Calculated properties

* As₄Ir₄Se₃Te (space group R3, #146): HSE average volume per atom 18.0 Å3/atom